Computed values

- AlMe3 adsorbed on fluorinated hexagonal La2O3(0001), with 15.0 F per nm², molecular adsorbate, areal density 0.83 nm⁻²: r2SCAN+rVV10 (remark: one of several forms of this termination; the surface is metastable, as it has a lower form) shortest interfacial C-La bond, adsorbate C to substrate La 2.88 Å, shortest interfacial Al-F bond, adsorbate Al to substrate F 1.87 Å, largest change in Al-C bond length on adsorption 0.056 Å